Computed values

HfTi2Si2 (space group P4/mbm), (100) surface, 6.9 Å film
functional: HSE12s
workfunction: 3.98 eV